At the LAK with a full core hole on r2SCAN geometries level, an O atom (neighbours Zn at 2.06 Å (which has 4 O), Zn at 2.17 Å (5 O), In at 2.22 Å (6 O), In at 2.29 Å (6 O), In at 2.29 Å (6 O)) in amorphous In-Zn-O with In:Zn = 1:1 (defect-free, melt-quenched sample 6, broadened by 1 eV, energy scale aligned to the experimental peak of ZnO) (remark: such values missed their lab check; a learned potential made the glass) shows an E$_{onset}$ (O K-edge, σ = 0.25 Mb) of 532.17 eV, an E$_{centroid}$ (O K-edge XAS, 528–548 eV) of 538.06 eV, a position of the 1st of 2 absorption peaks at the O K edge of 533.9 eV and an O K-edge absorption peak energy (2nd of 2 peaks) of 539.4 eV.
According to DFT (LDA), wurtzite Al$_{0.67}$Sc$_{0.33}$N alloyed with Si at 4.17% of the metal sites and C at 4.17% of the non-metal sites (zero pressure, single Al$_{30}$Sc$_{16}$Si$_2$C$_2$N$_{46}$ SQS realization, lowest switching path found with all atoms free to move independently, 48 f.u.) (remark: not checked against measurements) has an energy barrier to polarisation reversal, ΔE$_b$ of 62.8 meV per formula unit.
According to LDA on PBEsol geometries, randomly placed Si vacancies in FeSi2 (P4/mmm) (6.2 per 100 lattice sites, or 9% of the Si sites, begun with parallel moments) (remark: not fully relaxed) has a mean absolute local magnetic moment of 0.01 Bohr magnetons and a maximum magnitude of the on-site magnetic moment of 0.99 Bohr magnetons.
At the r2SCAN on HSE06 geometries level, Sn on P's site in zinc-blende GaP (F-43m) (charge 0, spin 1/2, about C1 symmetry, nucleus: Ga with 3 P at 2.33 to 2.34 Å and 1 Sn at 2.66 Å, 2.66 Å from the atom with the most spin) (remark: the isotropic part lacks core polarization; in a test radical the isotropic part was over 25% off the all-electron value) shows an isotropic hyperfine parameter a(⁶⁹Ga) of 70.2 MHz and an anisotropic part (A∥ − a$_{iso}$)/2 of the ⁶⁹Ga hyperfine interaction of 56.7 MHz.